Calculated properties

Crystal	Symmetry	Method	Remark	Bulk/shear modulus ratio	P-wave velocity VP [km s⁻¹]	Transverse sound velocity [km s⁻¹]	Average sound speed v_avg [km s⁻¹]	Debye temperature [K]	Lower limit of lattice thermal conductivity [W/(m K)]
CdInPSe	R3m, #160	r2SCAN+rVV10	-	2.63	4.23	2.12	2.38	237	0.53
Cu2CrS4	P-42m	r2SCAN+rVV10	-	1.77	3.95	2.24	2.49	274	0.64
BaMnC	P4/nmm, #129	r2SCAN+rVV10	metallic, and in good metals electrons carry most of the heat	2.78	3.92	1.93	2.17	236	0.58
rhombohedral HoOF	-	r²SCAN	-	2.11	5.44	2.93	3.27	417	1.2
Sr2CrN3	P-1, #2	r²SCAN	-	1.99	5.83	3.20	3.57	425	1.1
KAl(SeO4)2	P-3	r²SCAN	-	1.08	4.26	2.74	3.01	371	0.93
Sr3PbNiO6	R-3c, #167	r2SCAN+U	-	1.83	5.33	3.00	3.34	412	1.1
CaMg(SO4)2	P-3m1	r²SCAN	-	1.98	6.92	3.80	4.24	545	1.5
Ca3Pt6SiB2	R-3m, #166	r²SCAN	metallic, and in good metals electrons carry most of the heat	2.15	4.57	2.45	2.74	323	0.83
Ce(SO4)2·4H2O	Fddd, #70	r2SCAN+rVV10	-	3.08	5.17	2.46	2.77	386	1.2
ZrPd4Au4	I4/mmm	r²SCAN	metallic, and in good metals electrons carry most of the heat	3.08	4.05	1.93	2.17	254	0.68
Sr2MgAu4Ga3	P-4m2, #115	r²SCAN	metallic, and in good metals electrons carry most of the heat	3.72	3.28	1.46	1.64	175	0.44